r²SCAN run on K2OsO2Br3Cl (Fmm2) finished: highest zone-center phonon frequency of the computed cell = 957.5 cm-1